Calculated properties

When GaZnRu2Sc4 (space group No. 166) is calculated with PET-MAD-S 1.6 (machine-learned potential), the second-order elastic constant C44 is 47.28 GPa, the ν (Hill average) is 0.295, the v_L (polycrystal) is 5.254 km s⁻¹, the transverse acoustic velocity v_T in polycrystalline form is 2.833 km s⁻¹ and the Debye temperature from elastic constants is 364.0 K. When Cu6Ag (space group No. 148) is calculated with PET-MAD-S 1.6 (machine-learned potential), the second-order elastic constant C44 is 35.67 GPa, the ν (Hill average) is 0.349, the v_L (polycrystal) is 4.412 km s⁻¹, the transverse acoustic velocity v_T in polycrystalline form is 2.124 km s⁻¹ and the Debye temperature from elastic constants is 307.5 K. When Cu2AgPt (space group No. 123) is calculated with EAM (force field) (remark: doubtful: it relaxed to a cell whose proportions differ from the given one's by over 8%), the second-order elastic constant C44 is 67.97 GPa, the ν (Hill average) is 0.338, the v_L (polycrystal) is 3.889 km s⁻¹, the transverse acoustic velocity v_T in polycrystalline form is 1.923 km s⁻¹ and the Debye temperature from elastic constants is 268.1 K. When InRh2Y3 (space group No. 123) is calculated with PET-MAD-S 1.6 (machine-learned potential), the second-order elastic constant C44 is 32.42 GPa, the ν (Hill average) is 0.342, the v_L (polycrystal) is 3.938 km s⁻¹, the transverse acoustic velocity v_T in polycrystalline form is 1.929 km s⁻¹ and the Debye temperature from elastic constants is 229.7 K. When Ga2PdPtCa (space group No. 129) is calculated with PET-OMAD-S (machine-learned potential), the second-order elastic constant C44 is 28.03 GPa, the ν (Hill average) is 0.408, the v_L (polycrystal) is 3.822 km s⁻¹, the transverse acoustic velocity v_T in polycrystalline form is 1.504 km s⁻¹ and the Debye temperature from elastic constants is 192.1 K. When Y2CoAg (space group P4/mmm) is calculated with MACE-MPA-0 (machine-learned potential), the second-order elastic constant C44 is 29.36 GPa, the ν (Hill average) is 0.308, the v_L (polycrystal) is 4.094 km s⁻¹, the transverse acoustic velocity v_T in polycrystalline form is 2.158 km s⁻¹ and the Debye temperature from elastic constants is 257.2 K. When MnFe4Al3 (space group P4/mmm) is calculated with PBEsol, the second-order elastic constant C44 is 163.5 GPa, the largest local magnetic moment (spin contribution) is 1.785 μ_B, the ν (Hill average) is 0.250, the v_L (polycrystal) is 7.390 km s⁻¹, the transverse acoustic velocity v_T in polycrystalline form is 4.265 km s⁻¹ and the Debye temperature from elastic constants is 630.0 K. We ran MACE-MPA-0 (machine-learned potential) on Ni3Ru7 (space group No. 187) and found that its second-order elastic constant C44 is 127.8 GPa and its ν (Hill average) is 0.263. When In4Zr5Hf (space group No. 123) is calculated with PET-OMat-S (machine-learned potential), the second-order elastic constant C44 is 71.10 GPa, the ν (Hill average) is 0.296, the v_L (polycrystal) is 4.272 km s⁻¹, the transverse acoustic velocity v_T in polycrystalline form is 2.300 km s⁻¹ and the Debye temperature from elastic constants is 271.0 K. When Sc2NiAl4Ge2 (space group I4/mmm) is calculated with PET-OMat-S (machine-learned potential), the second-order elastic constant C44 is 44.84 GPa, the ν (Hill average) is 0.259, the v_L (polycrystal) is 6.094 km s⁻¹, the transverse acoustic velocity v_T in polycrystalline form is 3.478 km s⁻¹ and the Debye temperature from elastic constants is 445.8 K. We ran PET-MAD-S 1.6 (machine-learned potential) on BiPd2Ca2 (space group No. 127) (remark: doubtful: it relaxed to a cell whose proportions differ from the given one's by over 8%) and found that its second-order elastic constant C44 is 28.97 GPa, its ν (Hill average) is 0.336, its v_L (polycrystal) is 3.521 km s⁻¹, its transverse acoustic velocity v_T in polycrystalline form is 1.751 km s⁻¹ and its Debye temperature from elastic constants is 204.8 K. We ran PET-OMat-S (machine-learned potential) on HfV8MoW2 (space group P3m1) and found that its second-order elastic constant C44 is 60.62 GPa, its frequency of the highest optical mode at Γ in the computed cell is 390.9 cm-1, its alloy formation enthalpy from the P3m1 parent compounds HfV8W3 and HfV8Mo3 is 0.701 meV per atom, its ν (Hill average) is 0.348, its v_L (polycrystal) is 5.346 km s⁻¹ and its transverse acoustic velocity v_T in polycrystalline form is 2.578 km s⁻¹. When AlZn8Pt6 (space group No. 148) is calculated with PET-OMAD-S (machine-learned potential), the second-order elastic constant C44 is 27.13 GPa, the ν (Hill average) is 0.375, the v_L (polycrystal) is 4.004 km s⁻¹, the transverse acoustic velocity v_T in polycrystalline form is 1.791 km s⁻¹ and the Debye temperature from elastic constants is 239.7 K. We ran PET-OMat-S (machine-learned potential) on Cu3Ag5 (space group No. 160) and found that its second-order elastic constant C44 is 24.82 GPa, its ν (Hill average) is 0.377, its v_L (polycrystal) is 3.777 km s⁻¹, its transverse acoustic velocity v_T in polycrystalline form is 1.679 km s⁻¹ and its Debye temperature from elastic constants is 225.3 K. When Mg4Pd5Cu (space group P4/mmm) is calculated with MACE-MPA-0 (machine-learned potential) (remark: doubtful: the cell is unstable against strain in DFT), the second-order elastic constant C44 is 61.37 GPa and the ν (Hill average) is 0.337. When Cu3NiCo3 (space group No. 107) is calculated with EAM (force field), the second-order elastic constant C44 is 92.80 GPa, the ν (Hill average) is 0.309, the v_L (polycrystal) is 5.066 km s⁻¹, the transverse acoustic velocity v_T in polycrystalline form is 2.662 km s⁻¹ and the Debye temperature from elastic constants is 393.6 K. When åkermanite-type CuSr2Si2O7 is calculated with PBEsol, the second-order elastic constant C44 is 29.95 GPa, the largest local magnetic moment (spin contribution) is 0.622 μ_B, the ν (Hill average) is 0.318, the v_L (polycrystal) is 5.931 km s⁻¹, the transverse acoustic velocity v_T in polycrystalline form is 3.065 km s⁻¹ and the Debye temperature from elastic constants is 426.2 K. We ran MACE-MPA-0 (machine-learned potential) on Ta3Zr3GaBi2 (space group P-62m) and found that its second-order elastic constant C44 is 79.34 GPa, its frequency of the highest optical mode at Γ in the computed cell is 243.1 cm-1, its ν (Hill average) is 0.311, its v_L (polycrystal) is 3.936 km s⁻¹, its transverse acoustic velocity v_T in polycrystalline form is 2.063 km s⁻¹ and its Debye temperature from elastic constants is 249.9 K. We ran PET-OMat-S (machine-learned potential) on GaNi2La (space group No. 194) and found that its second-order elastic constant C44 is 19.31 GPa, its ν (Hill average) is 0.333, its v_L (polycrystal) is 4.061 km s⁻¹, its transverse acoustic velocity v_T in polycrystalline form is 2.031 km s⁻¹ and its Debye temperature from elastic constants is 257.2 K. We ran r2SCAN on HfMgN2 (space group No. 166) and found that its second-order elastic constant C44 is 109.6 GPa, its ν (Hill average) is 0.207, its v_L (polycrystal) is 6.807 km s⁻¹, its transverse acoustic velocity v_T in polycrystalline form is 4.136 km s⁻¹ and its Debye temperature from elastic constants is 609.5 K. We ran MACE-MPA-0 (machine-learned potential) on GaAlO3 (space group R3c) and found that its second-order elastic constant C44 is 105.6 GPa, its ν (Hill average) is 0.275, its v_L (polycrystal) is 8.520 km s⁻¹, its transverse acoustic velocity v_T in polycrystalline form is 4.749 km s⁻¹ and its Debye temperature from elastic constants is 748.3 K. When Mo4Ta3 (space group No. 166) is calculated with EAM (force field), the second-order elastic constant C44 is 89.96 GPa, the ν (Hill average) is 0.318, the v_L (polycrystal) is 5.167 km s⁻¹, the transverse acoustic velocity v_T in polycrystalline form is 2.671 km s⁻¹ and the Debye temperature from elastic constants is 349.3 K. We ran SevenNet-l3i5 (machine-learned potential) on SnPb4Se2Te3 (space group No. 12) and found that its second-order elastic constant C44 is 34.33 GPa, its ν (Hill average) is 0.278, its v_L (polycrystal) is 3.040 km s⁻¹, its transverse acoustic velocity v_T in polycrystalline form is 1.685 km s⁻¹ and its Debye temperature from elastic constants is 174.8 K. When Sn6Fe4Y (space group No. 121) is calculated with MACE-MPA-0 (machine-learned potential), the second-order elastic constant C44 is 40.55 GPa, the ν (Hill average) is 0.286, the v_L (polycrystal) is 4.207 km s⁻¹, the transverse acoustic velocity v_T in polycrystalline form is 2.302 km s⁻¹ and the Debye temperature from elastic constants is 281.9 K.